* In–N bond cleavage in [In(OH)3–NH2]⁻ (a cluster model of InN in alkaline solution) by aqueous HF2⁻, explicit solvation by 3 further H2O, 1 mol dm⁻³ etchant, mechanism in which the metal first coordinates the new ligand: B3LYP-D4/C-PCM (remark: this method missed its lab check; continuum solvation is poor at so high a charge; the metal has fewer neighbors than in many solids, so may react far more easily than its film; the metal may hold too few waters; ωB97M-V's barriers on metals are below measured ones) ΔG at 25 °C from the lower to the upper of the two points defining the ωB97M-V barrier 32.8 kJ mol⁻¹
* rupture of the Al–O linkage of Al(OH)2(H2O)–OSi(OH)3 (a molecular model of aluminum silicate) on reaction with NH3 in water, explicit solvation by 3 further H2O, 1 mol dm⁻³ etchant, mechanism in which the metal first coordinates the new ligand: B3LYP-D4/C-PCM (remark: this method missed its lab check; the metal has fewer neighbors than in many solids, so may react far more easily than its film; the metal may hold too few waters; ωB97M-V's barriers on metals are below measured ones; forms with a further bridge, which can be much lower, were left out) ΔG at 25 °C from the lower to the upper of the two points defining the ωB97M-V barrier 66.1 kJ mol⁻¹
* the aqueous cleavage of the Sn-O bond of Sn(OH)3-OSn(OH)3 (a cluster model of SnO2) by HF, 4 further explicit waters, etchant at 1 mol/L, a path on which the metal first binds the new group: B3LYP-D4/C-PCM (remark: this method missed its lab check; the metal has fewer neighbors than in many solids, so may react far more easily than its film; the metal may hold too few waters; ωB97M-V's barriers on metals are below measured ones; forms with a further bridge, which can be much lower, were left out) ΔG at 25 °C from the lower to the upper of the two points defining the ωB97M-V barrier 57.8 kJ mol⁻¹
* aqueous cleavage of the Si-O bond of Si(OH)2(O⁻)-OSiH3 (a cluster model of SiO2 in an alkali) by HF, 3 additional explicit H₂O, etchant at 1 mol L⁻¹, associative reaction path: B3LYP-D4/C-PCM (remark: this method missed its lab check) ΔG at 25 °C from the lower to the upper of the two points defining the ωB97M-V barrier 67.2 kJ mol⁻¹
* reaction in which H2O2 in water oxidizes the germanium–tin bond of the GeSn model cluster GeH2(OH)-SnH3, 3 additional explicit water molecules, 1 M etchant, single-step oxidation: B3LYP-D4/C-PCM (remark: this method missed its lab check; B3LYP-D4 and ωB97M-V disagree, so the saddle may be misplaced) ΔG at 25 °C from the lower to the upper of the two points defining the ωB97M-V barrier 117.7 kJ mol⁻¹
* aqueous-phase oxidation of Si(OH)3-SiH2OH (a model cluster for silicon) by HO2⁻ at the Si-Si bond, 1 M etchant, +3 explicit H2O, multi-step oxidation: B3LYP-D4/C-PCM (remark: this method missed its lab check; rough, as its top isn't a saddle) ΔG at 25 °C from the lower to the upper of the two points defining the ωB97M-V barrier 28.0 kJ mol⁻¹
* aqueous SiF3-GeH3 + HF2⁻ reaction (Si–Ge cleavage, SiGe cluster model), 3 additional explicit H₂O, etchant at 1 mol L⁻¹, associative reaction path: B3LYP-D4/C-PCM (remark: this method missed its lab check; ωB97M-V's barriers for Ge and SiGe are far above those from measured etch rates) ΔG at 25 °C from the lower to the upper of the two points defining the ωB97M-V barrier 55.5 kJ mol⁻¹
* Si-Si cleavage by OH⁻(aq) in SiGe modeled as the SiH(GeH3)2-SiH3 cluster, 3 additional explicit H₂O, etchant at 1 mol L⁻¹, associative reaction path: B3LYP-D4/C-PCM (remark: this method missed its lab check) ΔG at 25 °C from the lower to the upper of the two points defining the ωB97M-V barrier 83.1 kJ mol⁻¹